compound & space group & system & functional & remark & result & measured \\
\hline
ordered Ba$_{0.5}$Sr$_{0.5}$Te & R3m & - & PBEsol & - & frequency of the lowest Γ-point optical mode (negative values denote imaginary frequencies) 75.25 cm-1 & - \\
Ag3 Sb1 Te4 & C2/m & - & r2SCAN & - & cell length a 11.76 angstrom; lattice parameter b 8.447 angstrom; c-axis lattice parameter 4.336 angstrom; density 7.372 g/cm^3; average nearest-neighbor distance ⟨d$_{NN}$⟩ 2.863 angstrom; cell angle beta (conventional cell) 90.90 ° & - \\
B3 C1 Sc2 & Imm2 & - & PBEsol & - & frequency of the lowest Γ-point optical mode (negative values denote imaginary frequencies) 293.3 cm-1 & - \\
C1 La1 Mo2 Si2 & P4/mmm & - & HSE06 & without LO-TO splitting & top zone-centre optical mode 524 cm-1 & - \\
In1 Ni2 & Fd-3m & - & r2SCAN+rVV10 & - & density of states within about 0.2 eV of the Fermi energy 1.187 states/eV per atom; direction-averaged Drude plasma frequency 4.376 eV; orientationally averaged ρλ figure of merit 7.702 10⁻¹⁶ Ω m² & - \\
Pt1 Y1 & Cmcm & - & r2SCAN & - & intrinsic resistivity at 300 K 16.2 micro-ohm cm & - \\
NaGaGe & P63/mmc & on the lattice of NaGaSi & HSE06 & - & calculated E$_{gap}$ 0.69 eV & - \\
copper aluminum ditelluride & Pm & - & MS1 & doubtful: it includes the strain energy of another functional's geometry & formation energy -0.31 eV/atom & - \\
Al2 Ba1 O6 Ti1 & R-3 & - & r2SCAN & - & frequency of the lowest Γ-point optical mode (negative values denote imaginary frequencies) 67.26 cm-1; average lattice thermal conductivity at 300 K 6.651 W/(m·K); basal-plane (⊥ c) lattice thermal conductivity at T = 300 K 7.768 W/(m·K); lattice thermal conductivity κ$_L$ along c at 300 K 4.415 W/(m·K); κ$_l$,avg (300 K, no isotope scattering) 6.679 W/(m·K) & - \\
Au1 Cu1 & C2/m & - & PBEsol & - & c-axis lattice parameter 3.575 angstrom; density 15.22 g/cm^3; average nearest-neighbor distance ⟨d$_{NN}$⟩ 2.677 angstrom; mean interatomic distance between copper and its 12 nearest neighbouring atoms 2.725 angstrom & Au1 Cu1 (tetra-auricupride, P4/mmm): density 15.03 g/cm³ \\
ordered Sn$_{0.125}$Si$_{0.375}$Ge$_{0.5}$ & P3m1 & P = 1 GPa & PBEsol & - & V/N 22.6 Å3/atom & - \\
ordered Sc$_{0.5}$Al$_{0.5}$N & Pmmn & uniaxial [100] strain of +3% & DD-RSH-CAM & - & calculated minimum direct band gap 2.387 eV & - \\
AlScInN3 & P2/m & - & HSE06 & - & density 5.886 g/cm^3; average nearest-neighbor distance ⟨d$_{NN}$⟩ 2.161 angstrom; cell length a 5.411 angstrom; lattice parameter b 3.121 angstrom; c-axis lattice parameter 7.644 angstrom; cell angle beta (conventional cell) 90.02 ° & - \\
Cu1 Si1 Sr2 & R3m & in the unit cell of Sr$_2$CuGa & r2SCAN & doubtful: two programs disagree under PBEsol & magnetization M 0.11 Bohr magnetons per atom & - \\
WMo4 & R-3m & - & PET-OMat-S (machine-learned potential) & without LO-TO splitting & top zone-centre optical mode 229 cm-1 & - \\
ScInAl2N4 & P2/m & - & TM & doubtful & hole effective mass (harmonic mean over directions) 0.561 m_0 & - \\